DFT results

crystal, case, method, remark, result
hydroxylated (-111) surface of monoclinic HfO2 with 2.3 terminal and 2.3 bridging OH groups per nm², "C atom (bonded to 3 H and C; one of 4 alike) of intact adsorbed SiH3(NiPr2), coverage 0.76 per nm²", PBEsol ΔSCF on r²SCAN+rVV10 geometries, not checked against measurements, C 1s binding energy shift relative to C bonded to 3 H and C in gas-phase SiH3(NiPr2) -0.79 eV
"surface of dried amorphous SiO2, with exposed Si atoms under strain and 1.4 free OH per square nanometre", "C atom (in C4H10N; bonded to 3 H and C; one of 2 alike) of reacted SiH2(NEt2)2 (split into C4H12NSi (on O) and C4H10N (on Si)), coverage 0.69 per nm²", PBEsol ΔSCF on r²SCAN+rVV10 geometries, "not checked against measurements; one small patch, and a learned potential made the glass; the surface is metastable, as it has a lower form; other products may be lower", C 1s binding energy shift vs. C bonded to 3 H and C in gas-phase BDEAS -0.02 eV